compound & space group & system & functional & remark & result \\
\hline
RbCdSbBr2Cl4 & #5 & - & optB88-vdW & doubtful: it includes the strain energy of another functional's geometry & formation energy per atom -1.3 eV/atom \\
CoAgGaSe2S & P1 & - & DFT-r2SCAN & not the ground state & formation energy per atom -0.5 eV/atom \\
Mg2AuRh & Fm-3m & on the lattice of Mg2AuAg & HSEsol+SOC & - & near-Fermi-level density of states (DOS, window half-width ≈ 0.2 eV) 0.444 states/eV per atom; Fermi velocity averaged over the Fermi surface 6.417 10⁵ m/s \\
IrPdCuGa intermetallic & #216 & pressure: 5 GPa & optB88-vdW & - & near-Fermi-level density of states (DOS, window half-width ≈ 0.2 eV) 0.358 states/eV per atom; Fermi velocity averaged over the Fermi surface 5.586 10⁵ m/s \\
Li2CdI4 & I-42m & - & r2SCAN+rVV10 & - & hole conductivity effective mass (directional harmonic mean) 0.944 m₀ \\
copper mercury aluminum sulfide CuHg2AlS4 & #121 & - & DFT-r2SCAN & - & hole conductivity effective mass (directional harmonic mean) 3.481 m₀ \\
GaInSSe & #160 & - & DFT-r2SCAN & - & formation energy per atom -0.5 eV/atom \\
Pd3Ag intermetallic & #25 & - & DFT-r2SCAN & - & cell volume per atom 15 Å³/atom \\
Ge2CN4 & #41 & - & MS0 & - & calculated min. direct gap 4.233 eV \\
barium zirconium palladium oxide Ba2ZrPdO6 & #225 & - & rSCAN & - & hole conductivity effective mass (directional harmonic mean) 2.601 m₀ \\
IrPtGeSi & #31 & - & optB86b-vdW & - & near-Fermi-level density of states (DOS, window half-width ≈ 0.2 eV) 0.151 states/eV per atom \\
LaLi4In intermetallic & #65 & - & HSE03 & - & near-Fermi-level density of states (DOS, window half-width ≈ 0.2 eV) 0.522 states/eV per atom \\